Compound, Case, Functional, Remark, Result
short-circuited MoN(0001)/HfO₂(111)/MoN(0001) capacitor with a polar Pca2_1 film and N-terminated electrodes, "6 cation planes thick, NiAs-type MoN strained to fit the film, abrupt single-domain model, polarization counted from cubic fluorite, at the interface that the polarization points away from", r²SCAN+rVV10, not checked against measurements; the electrode is strained by up to 5.9%; an electrode reconstructed, area-normalised count of contacts from film oxygen to electrode nitrogen 4.5 per nm²; minimum O(film)–N(electrode) interatomic distance d_min 1.33 Å; mean interfacial bond length between film O and electrode N 1.34 Å; area-normalised count of contacts from film hafnium to electrode nitrogen 6.7 per nm²; minimum Hf(film)–N(electrode) interatomic distance d_min 2.42 Å; mean interfacial bond length between film Hf and electrode N 2.48 Å
a shorted capacitor of polar (Pca21) ZrO2 (111) between N-ended MoN(0001) electrodes, "6 cation planes thick, NiAs-type MoN strained to fit the film, abrupt single-domain model, polarization counted from cubic fluorite, at the interface that the polarization points toward", r²SCAN+rVV10, not checked against measurements; an electrode reconstructed; the film became distorted at an interface, area-normalised count of contacts from film oxygen to electrode nitrogen 4.4 per nm²; minimum O(film)–N(electrode) interatomic distance d_min 1.35 Å; mean interfacial bond length between film O and electrode N 1.36 Å; area-normalised count of contacts from film zirconium to electrode nitrogen 13.1 per nm²; minimum Zr(film)–N(electrode) interatomic distance d_min 2.29 Å; mean interfacial bond length between film Zr and electrode N 2.48 Å